Calculated properties

## (111) surface of silicon with one Br atop every top-layer Si atom, etch step (*Si)3SiBr + Cl(g) → Si-Cl-Si, with the radical bridging the two atoms whose bond has parted (Cl• breaking the Si-Si back bond), surface area of 1.15 nm² per cell
RPBE//r2SCAN+rVV10 results
remark: r2SCAN+rVV10 missed its lab check on barriers; a higher saddle may lie on the way; a lower path may exist; any barrier to the etchant's arrival is left out; semilocal DFT tends to lower or remove radicals' barriers; the saddle covers only a later part of the step; without the halogen atom's spin-orbit coupling
saddle-point energy relative to the separated reactants: 1.29 eV

## a-InGaZnO4 at a surface coverage of 6.9 OH/nm², reaction OH* + NH3 → NH2* + H2O (surface group's replacement), in-plane supercell area of 1.16 nm²
transition-state theory on HSE06-D3(BJ)//r2SCAN+rVV10 results
remark: not checked against measurements; a higher saddle may lie on the way; one patch of a glass that a learned potential made; the barrier may be largely the molecule's release from another site; the products lie above the transition state
log10(r/s⁻¹) per free site from the gas at 1 Torr and 200 °C: 1.7
log10(r/s⁻¹) per free site from the gas at 1 Torr and 300 °C: 1.6
log10(r/s⁻¹) per free site from the gas at 1 Torr and 400 °C: 1.6
log10 of the rate constant (s⁻¹) for reaction from the adsorbed state at 100 °C: 1.0
log10 of the rate constant (s⁻¹) for reaction from the adsorbed state at 200 °C: 3.4
log10 of the rate constant (s⁻¹) for reaction from the adsorbed state at 300 °C: 4.9

## amorphous oxide with a metal composition of In:Ga:Zn = 5:1:3, In atom (bonded to 5 O; 3.53 Å from the defect) at an O vacancy (charge +2; the missing O was bonded to 3 In and 1 Zn; nearest metals Zn at 2.2 Å, In at 2.4 Å, In at 2.5 Å, In at 2.6 Å and In at 3.0 Å)
HSE06 on r2SCAN geometries results
remark: such values missed their lab check, which had only other elements; a learned potential made the glass
indium-115 quadrupolar coupling C_Q: 167 MHz

## adsorbate-free Au(111) surface, ordered monolayer of the alcohol C8H18O (R-OH → RO* + ½ H2, R = octyl), 5.49 molecules/nm², 2 per cell
r2SCAN+rVV10 on rev-vdW-DF2 geometries results
remark: not checked against measurements; without the herringbone reconstruction
energy of reaction per attached molecule starting from the unfunctionalised substrate and the gas (negative if downhill): 0.19 eV
bare-substrate work function: 5.28 eV

## (101) surface of α-cristobalite SiO2 with 4.9 Q³ silanols per nm², reaction O-AlMe2* + H2 → O-AlHMe* + CH4 (co-reactant's ligand exchange; following O-H* + AlMe3 → O-AlMe2* + CH4; the grafted Al is bonded to one O and one OH of the surface), in-plane supercell area of 1.63 nm²
transition-state theory on HSE06-D3(BJ)//r2SCAN+rVV10 results
remark: r2SCAN+rVV10 missed its lab check on barriers
log10(r/s⁻¹) per free site from the gas at 1 Torr and 100 °C: -17.8
log10(r/s⁻¹) per free site from the gas at 1 Torr and 200 °C: -13.0
log10(r/s⁻¹) per free site from the gas at 1 Torr and 300 °C: -9.9
log10(r/s⁻¹) per free site from the gas at 1 Torr and 400 °C: -7.7

## SiCl4* dissociation into SiCl3* and Cl* on Si-terminated Mo3Si(110) with 8.9 preadsorbed C atoms per nm², in-plane cell area 1.35 nm²
rev-vdW-DF2 results
remark: this method missed its lab check on clean surfaces' barriers; the surface itself rearranges; may include a further rebuilding of the surface; a lower path may have been missed
ETS − EIS, with the adsorbed reactant as initial state: 0.51 eV
ETS − E(gas-phase reactant): 0.07 eV

## reaction Ir(cod)(Cp)* → Ir(cyclo[CCHCHCHCH])(cod)* + H* on Ir(211) precovered with 7.7 O per nm², 1.82 nm² cell, cod: 1,5-cyclooctadiene
RPBE//rev-vdW-DF2 results
remark: the barrier may be too low, as DFT didn't follow the whole path; any barrier to entering the layer is left out
ETS − E(gas-phase reactant): 0.77 eV

## loss of one H atom from adsorbed (CH3)2NNH2 to the Mo(110) surface, leaving CH3N(CH2)NH2* and H*, at a PF3 precoverage of 3.6 per nm², in-plane cell area 1.12 nm²
rev-vdW-DF2 results
remark: this method missed its lab check on clean surfaces' barriers
ETS − EIS, with the adsorbed reactant as initial state: 0.63 eV
ΔETS relative to the clean surface (gas-phase reference for both): -0.31 eV

## WSi2 (C11b) (211) twin boundary with P on Si sites, replacing Si at the most compressed boundary site, coverage of one solute atom per 0.85 nm²
r²SCAN results
remark: not checked against measurements
segregation energy relative to a substitutional site in bulk WSi2 (negative = favorable segregation): -0.45 eV

## CH3* on Co/Si-terminated CoSi(100) bearing 0.6 pre-adsorbed 1,4-diisopropyl-1,4-diazabutadiene (iPr-dad) molecules per nm², 1.56 nm² cell, iPr-dad: 1,4-diisopropyl-1,4-diazabutadiene
rev-vdW-DF2 results
remark: this method missed its lab check on clean surfaces
adsorption energy (negative values indicate binding): -2.31 eV

## OH-covered m-ZrO2(001) with 7.5 nm⁻² bridge-bonded OH, after one-for-one Br-for-OH exchange of 0.9 OH nm⁻², reaction OH(surface) + HBr(g) → Br(surface) + H2O(g), surface area of 1.07 nm² per cell
(RPA+rSE)@PBEsol//r2SCAN+rVV10 results
remark: not checked against measurements; rSE may overbind here
mean energy of reaction for building up this coverage from zero: 0.09 eV

## complexation equilibrium [RuI(H2O)5]²⁺ + I⁻ ⇌ [RuI2(H2O)4]⁺ + H2O in water
r2SCAN-D4/SMD//B3LYP-D4 with no outer waters results
remark: the same calculation in ωB97M-V/SMD missed its lab check; the method's mean absolute error on like measurements is 10.1 log units
log₁₀ K_bind (25 °C): 8.7